Calculated properties

- bare Si(001)-2×1, band of the antisymmetric Si-Cl stretch of Cl bonded to Si (one mode per cell) at the reacting site after the step SiH2Cl2(g) → SiHCl2* + H* (at the two atoms of one dimer (bare Ge and bare Ge)), lateral cell size 2.4 nm²: r2SCAN+rVV10 (remark: the product may have lower forms) mean bond distance of the stretching bonds 2.049 Å, axial component of the bond's Cartesian interatomic force constant 14.9 eV/Å², band composition (share of the assigned motion) 71 %
- SiO2 (amorphous, surface OH: 4.1 nm⁻²), band of the Si-O stretch of OH bonded to Si (mixed with the motion of the slab's own bonds; the higher in wavenumber of 2 such; one mode per cell) at the reacting site before the step O-H* + SiPh(OMe)3 → O-SiPh(OMe)2* + MeOH, lateral cell size 1.5 nm²: PBEsol (remark: one small patch, and a learned potential made the glass) mean bond distance of the stretching bonds 1.629 Å